Computed values

At the r2SCAN meta-GGA level, orthorhombic SrY2S4 [Pnma, no. 62] shows a max. principal κL (300 K, BTE, r2SCAN) of 3.96 W/mK.
According to r2SCAN meta-GGA, Hg5Te4S [R3m] has a magnetic moment per atom of 0.00 Bohr magnetons per atom.
At the r2SCAN meta-GGA level, orthorhombic Nd3AlO6 [Cmc2_1, no. 36] shows a V/N of 14.7 Å³ per atom.
At the DFT-LDA level, orthorhombic Li2Ba6Zn [Fmmm, no. 69] shows a crystallographic density Dx of 4.13 g/cm³, a formation energy with respect to competing phases of 34 meV per atom and a DOS at the Fermi level of 1.18 per eV per atom.
According to HSE06, with r²SCAN's spin-orbit correction, α-Hf2O(PO4)2 [C2/m, no. 12] (wavelength: 248, thickness: 2000, diameter: 80, bias: 5, gap: HSE06, bands: semilocal, hole mobility: 1) (remark: with an input set by hand) has a theoretical energy gap of the photodiode's absorbing layer of 6.75 eV.
At the r2SCAN meta-GGA level, tetragonal Mg2HgCdSe4 [I-42m, no. 121] shows a κph,a (300 K, r2SCAN BTE) of 2.53 W/mK, a κL along b at 300 K (r2SCAN, phonon BTE) of 2.53 W/mK, a r2SCAN BTE lattice thermal conductivity along c at 300 K of 1.50 W/mK, a thermal-conductivity-weighted median phonon mean free path at 300 K from r2SCAN BTE calculations of 20.8 nm, an isotopically pure average lattice thermal conductivity at 300 K (r2SCAN, BTE) of 2.23 W/mK and a four-phonon (4ph) share of scattering among the phonons responsible for heat transport at 300 K from the Peierls–Boltzmann equation in r2SCAN of 25.1 %.
At the DFT-LDA level, TaRh6In5 [Cmmm] shows a magnetic moment per atom of 0.00 Bohr magnetons per atom.
At the r²SCANh level, double perovskite Ca2ScTaO6 shows a high-frequency dielectric constant of 4.09, a lowest zone-center optical phonon frequency of 96 1/cm and a highest Γ-point phonon frequency including LO–TO splitting of 826 1/cm.
According to HSE06 hybrid DFT, tetragonal ordered Mg0.2Zn0.8Te [I-4, no. 82] (temperature: 300) has a lattice thermal conductivity (LTC) along the highest-LTC direction, HSE06-BTE, 300 K of 14.28 W/mK, a mean lattice contribution to the thermal conductivity at 300 K with all elements monoisotopic (Boltzmann equation, HSE06) of 14.50 W/mK, a four-phonon scattering fraction for heat-carrying phonons at 300 K (BTE, HSE06) of 19.4 %, a HSE06 BTE mean free path Λ50 at 50% thermal conductivity accumulation at 300 K of 520.6 nm, an a-axis lattice thermal conductivity at 300 K (BTE, HSE06) of 14.01 W/mK and a b-axis lattice thermal conductivity at 300 K (HSE06, phonon BTE) of 14.01 W/mK.
At the Boltzmann equation in PBEsol level, cubic La3BiO6 [I2_13, no. 199] (temperature: 300) shows a phonon ⟨Γ/ω⟩ at 300 K (PBEsol, BTE) of 15.87 %.
At the r²SCAN+U+rVV10 level, rhombohedral Sr2CuO2Br [R-3m, no. 166] shows a crystallographic density Dx of 4.42 g/cm³ and a formation energy with respect to competing phases of 10 meV per atom.
According to DFT (PBEsol), Tl3O4 [Fd-3m] has a compression modulus of 106 GPa.
At the r²SCAN+U level, monoclinic NaCuO2 [C2/m, no. 12] shows a crystallographic density Dx of 4.34 g/cm³ and a formation energy with respect to competing phases of -62 meV per atom.
At the HSE06 hybrid DFT level, tetragonal Sr2AlSbO6 [I4/m, no. 87] shows a ΔEf of -2.59 eV per atom.
According to AMSET without the carriers' screening of phonons (r²SCAN's bands fitted to HSE06's, with spin-orbit coupling), orthorhombic AgMg2InSe4 [Pmn2_1, no. 31] (temperature: 600, bands: hse06, carriers: electrons, doping: 19) has an electron mobility at 600 K (AMSET) of 87 cm2/V·s, a second-best-axis μn at 600 K computed with AMSET of 90 cm2/V·s, a fraction of electron scattering due to polar phonons in the pure crystal at 600 K of 95 %, an electron POP scattering rate at 600 K (undoped crystal) of 97.0 per ps, an AMSET carrier mobility at an n-type doping level of 10¹⁹ cm⁻³ and T = 600 K of 66 cm2/V·s and an n-type electrical conductivity from AMSET at a carrier density of 10¹⁹ cm⁻³ and T = 600 K of 106 S/cm.
At the r2SCAN meta-GGA level, Ca2PF [R-3m] shows a ΔEf of -2.22 eV per atom.
At the r²SCAN+U, with HSE06's ε∞ level, triclinic Li5Fe3Sb2O10 [P1, no. 1] shows a static εr of 19.2.
At the r2SCAN meta-GGA level, orthorhombic SrPdCu [Pnma, no. 62] shows a magnetic moment per atom of 0.00 Bohr magnetons per atom.
At the Boltzmann equation in r²SCAN level, orthorhombic PbGa2O4 [Ama2, no. 40] shows a fraction of the phonon thermal conductivity carried by interband tunneling at 300 K (r2SCAN BTE) of 25.97 %, a κL anisotropy (max/min) at 300 K from the r²SCAN phonon BTE of 1.15, a smallest principal value of the lattice thermal conductivity tensor at 300 K calculated with the r²SCAN functional of 1.14 W/mK, a mean fractional phonon linewidth at T = 300 K from r²SCAN Boltzmann transport calculations of 4.93 % and a BTE-calculated mean phonon thermal conductivity κph at 300 K using the r²SCAN functional of 1.21 W/mK.
According to r2SCAN meta-GGA, hexagonal Sr3Rh(CN)3 [P6_3/m, no. 176] has a compression modulus of 62 GPa.
According to r²SCAN+rVV10, monoclinic Ga2Te3 [Cc, no. 9] has a ΔEf of -0.38 eV per atom. As measured, Ga2Te3 (α, F-43m) has a formation enthalpy of -239 kJ/mol.
According to TASK, monoclinic Sr2InF7 [P2_1/c, no. 14] has a theoretical Eg,dir^TASK − Eg,fund^TASK of 0.01 eV.
According to PBEsol, harmonic, trigonal Rb2IrN2 [P-3m1, no. 164] has a lowest zone-centre optic phonon wavenumber calculated with PBEsol (negative when imaginary) of 37 1/cm, a PBEsol wavenumber of the highest mode at q = 0 with no LO-TO correction of 1689 1/cm, a lowest cell-doubling zone-boundary phonon frequency from PBEsol (imaginary frequencies given as negative) of -15 1/cm, a most negative phonon frequency (PBEsol, 0 if no imaginary modes) of -15 1/cm and a maximum lattice vibrational frequency at the PBEsol level of 1694 1/cm.
According to HSE06 hybrid DFT, cubic Mg3As2 [Ia-3, no. 206] has a theoretical minimum direct band gap of 2.05 eV. In experiments on Mg3As2 (Ia-3), the band gap is 2.6 eV (cubic).
At the r²SCAN, with independent particles level, orthorhombic BaMg4Si2 [Cmmm, no. 65] shows a film k at 193 nm of 1.68 and a Re(ñ) of the film at 193 nm of 0.59.
At the self-consistent phonons (a learned potential corrected by r²SCAN, on DFT's structure as the potential relaxed it when warm) level, A15 Nb3Al [Pm-3n] (temperature: 77) shows a SCPH lowest static phonon frequency of the superlattice at 77 K with an interatomic potential corrected to the r2SCAN level of -7 1/cm, a static-limit frequency of the lowest-lying mode that doubles the unit cell, from SCPH at 77 K with a machine-learned potential corrected to the r2SCAN level of 62 1/cm, a lowest static optical phonon frequency at Γ (SCPH, r²SCAN-corrected potential, 77 K) of -7 1/cm, a σ^A (77 K, SCPH, r²SCAN-corrected MLIP, incl. zero-point motion) of 0.30, a V(77 K) from SCPH with an ML potential corrected to r²SCAN of 17.50 Å³ per atom and a vibrational free energy F_vib at T = 77 K (SCPH, r²SCAN-corrected ML potential) of 27.5 meV per atom.
At the r2SCAN meta-GGA level, tetragonal Pd5B3 [I4/mcm, no. 140] shows a V/N of 11.4 Å³ per atom.
According to r2SCAN meta-GGA, tetragonal Pd8Ge [I4/mmm, no. 139] has a magnetic moment per atom of 0.00 Bohr magnetons per atom.
At the r²SCAN+rVV10 level, monoclinic Ba4SI3 [P2/c, no. 13] shows a V/N of 39.2 Å³ per atom.
According to PBEsol, for the best-conducting or the mean polarisation, trigonal Ca3N [P-3m1, no. 164] (wavelength: 1064, thickness: 10) (remark: above a zero of ε1 at 2.42 eV that is too damped to count) has a lowest plasmon energy for the electric field along the most conductive direction or averaged over directions of 10.46 eV.
At the r2SCAN meta-GGA level, a (0001)-oriented surface of rhombohedral Ca3Rh7B2 [R-3m, no. 166] shows a work function φ of 2.81 eV.
At the AMSET without the carriers' screening of phonons (r²SCAN's bands fitted to HSE06's, with spin-orbit coupling) level, tetragonal MgHgSi2P4 [I-4, no. 82] shows an AMSET hole drift mobility at T = 900 K of 8 cm2/V·s, a maximum p-type power factor at 900 K from AMSET of 28.1 μW/(cm K²), a Seebeck coefficient calculated with AMSET at 900 K and a hole concentration of 10¹⁹ cm⁻³ of 584 μV/K, a figure of merit zT at 900 K and optimal hole doping, using an assumed value of κl of 1.55, an AMSET hole mobility along the second-best axis at 900 K of 8 cm2/V·s and a polar optical phonon scattering rate of holes in the pure crystal at 900 K of 168.9 per ps.